DFT results

Q: What does r²SCAN give for Ni-site Hf (Hf_{Ni}) in nickel monosilicide (space group Pnma, No. 62)?
A: The ΔV_rel, 192-site supercell is 15.0 Å3, the shortest defect–Si distance is 2.50 Å, the off-centre displacement of the Hf defect atom from its site is 0.28 Å and the Bader charge of the Hf defect atom is 1.39 e.

Q: What does DD-r²SCAN give for Al-site Ru (Ru_{Al}) in w-aluminum nitride (in its lowest form at each charge) (remark: not checked against measurements)?
A: The relaxation volume ΔV_rel of the 0 charge state is 4.7 Å3, the dE_f/dε for biaxial strain in the (001) plane, tension positive, q = 0 is -194 meV/%, the rate of change of the formation energy with uniaxial-stress tensile strain along [100], q = 0, lowest value over orientations is -78 meV/% and the strain derivative of the defect formation energy for uniaxial stress along [100] (tensile strain positive), charge state 0, maximum over defect orientations is -50 meV/%.

Task: estimate the DD-r²SCAN result for Mo on Ga's site in wurtzite GaN (space group P63mc) (in its lowest form at each charge) (remark: not checked against measurements).
Answer: trace of the relaxation volume tensor for q = +1, E_F at the VBM 4.8 Å3, relaxation volume (charge state +1, electron reservoir at the CBM) 10.9 Å3, dΔE_f/dε for (001) in-plane biaxial strain (positive in tension), q = +1, ε_F = 0 at the VBM -156 meV/% and linear coefficient of E_f(ε) for uniaxial stress in the [100] direction, ε > 0 in tension, charge state +1, ε_F at the VBM -53 meV/%

Task: estimate the r²SCAN result for a H interstitial (H_{i}) in cubic calcium fluoride (in its lowest form at each charge) (remark: not checked against measurements).
Answer: trace of the relaxation volume tensor for q = +1, E_F at the VBM 6.4 Å3, relaxation volume (charge state +1, electron reservoir at the CBM) 17.2 Å3, lower bound over defect orientations of the formation energy change per unit tensile biaxial strain in the (001) plane, charge +1, Fermi level at VBM -90 meV/%, (dE_f/dε_∥)_max over orientations, (001) biaxial strain, tension positive, q = +1, E_F = E_VBM -32 meV/%, rate of change of the formation energy with uniaxial-stress tensile strain along [110], q = +1, Fermi energy at the valence band edge, lowest value over orientations -65 meV/% and max ∂E_form/∂ε for [110] uniaxial stress, tension positive, maximum taken over orientations, charge state q = +1, ε_F = VBM 17 meV/%

Q: What does GGA-PBEsol give for a C interstitial (C_{i}) in HZO (space group Pc, No. 7) (an ordered alloy, in the lowest form on its migration path) (remark: a rival form or path lies close; not checked against measurements)?
A: The trace of the relaxation volume tensor for q = +4, E_F at the VBM is 12.6 Å3 and the relaxation volume (charge state +4, electron reservoir at the CBM) is 21.5 Å3.

Task: estimate the r²SCAN (VASP) result for Mg substituting for Sc at the (111) antiphase boundary in scandium trialuminide (space group Pm-3m, No. 221) (with a shift of 1/2[1-10]).
Answer: relaxation volume far from the fault 0.9 Å3

Task: estimate the DD-r²SCAN result for an O–H defect pair (O_{C}–H_{i}) in 4H-silicon carbide (in its lowest form at each charge) (remark: not checked against measurements).
Answer: trace of the relaxation volume tensor for q = +1, E_F at the VBM 3.3 Å3, relaxation volume (charge state +1, electron reservoir at the CBM) 3.8 Å3, dΔE_f/dε for (001) in-plane biaxial strain (positive in tension), q = +1, ε_F = 0 at the VBM -144 meV/%, rate of change of the formation energy with uniaxial-stress tensile strain along [100], q = +1, Fermi energy at the valence band edge, lowest value over orientations -159 meV/% and max ∂E_form/∂ε for [100] uniaxial stress, tension positive, maximum taken over orientations, charge state q = +1, ε_F = VBM 12 meV/%

Q: What does r²SCAN give for a vanadium interstitial in diamond cubic silicon (in its lowest form at each charge) (remark: the spin is unsure)?
A: The relaxation volume ΔV_rel of the 0 charge state is 4.0 Å3, the dE_f/dε for biaxial strain in the (001) plane, tension positive, q = 0 is -30 meV/% and the formation energy change per unit tensile strain under [110] uniaxial stress, defect charge 0 is -14 meV/%.

Task: estimate the DD-r²SCAN result for a vacancy–H defect pair (Vac_{Hf}–H_{i}) in ferroelectric orthorhombic hafnium oxide (in its lowest form at each charge) (remark: not checked against measurements).
Answer: trace of the relaxation volume tensor for q = -1, E_F at the VBM 4.7 Å3, relaxation volume (charge state -1, electron reservoir at the CBM) 2.9 Å3, dΔE_f/dε for (001) in-plane biaxial strain (positive in tension), q = -1, ε_F = 0 at the VBM 0 meV/% and linear coefficient of E_f(ε) for uniaxial stress in the [100] direction, ε > 0 in tension, charge state -1, ε_F at the VBM 68 meV/%

Q: What does r²SCAN give for Al-site Cr (Cr_{Al}) in α-alumina (in its lowest form at each charge) (remark: not checked against measurements)?
A: The trace of the relaxation volume tensor for q = -1, E_F at the VBM is 7.6 Å3 and the relaxation volume (charge state -1, electron reservoir at the CBM) is -0.3 Å3.

Task: estimate the r²SCAN result for Sc on Ag's site in Ag (space group Fm-3m) (remark: the same calculation in PBEsol missed its lab check).
Answer: relaxation volume ΔV_rel 3.3 Å3, rate of change of formation energy with (111) in-plane biaxial tensile strain -23 meV/% and dE_f/dε (uniaxial stress ∥ [100], tensile ε > 0) -3 meV/%

Q: What does DD-r²SCAN give for a vacancy of La next to a vacancy of O in hexagonal La2O3 (space group P-3m1) (in its lowest form at each charge) (remark: not checked against measurements)?
A: The trace of the relaxation volume tensor for q = -2, E_F at the VBM is 7.3 Å3 and the relaxation volume (charge state -2, electron reservoir at the CBM) is 6.3 Å3.